DFT results

compound & space group & system & method & remark & electron effective mass [electron masses] & expt. \\
\hline
Be$_2$Cd$_3$SSe$_4$ & I-4m2, No. 119 & under biaxial strain of +3% in the (001) plane, other dimensions fixed & DFT-r2SCAN & - & 0.15 & - \\
Xe & P6$_3$/mmc, No. 194 & under 4 GPa & GLLB-SC & - & 0.32 & - \\
Cs$_2$PbZn$_2$S$_4$ & C2/m, No. 12 & (001) in-plane biaxial strain of -0.8% & r2SCAN-L & - & 0.52 & - \\
Cd$_3$Zn$_3$S$_2$Se$_4$ & Cm, No. 8 & - & DFT-r2SCAN & - & 0.13 & - \\
Cs$_2$AuH$_5$ & I4mm, No. 107 & (001) in-plane biaxial strain of -3% & optB88-vdW & - & 0.65 & - \\
GaB$_4$As$_3$PSb & P1, No. 1 & (100) in-plane biaxial strain of +2% & DFT-r2SCAN & doubtful & 0.32 & - \\
anatase-type SnO$_2$ & I4$_1$/amd, No. 141 & in the unit cell of ZrO$_2$ & DFT (LDA) & - & 0.18 & unstrained SnO2 (P42/mnm): electron mass 0.3 m_e (density-of-states) \\
PbCd2SSe2 & Cm & on the lattice of HgCd2SSe2 & DFT-PBEsol & - & 0.52 & - \\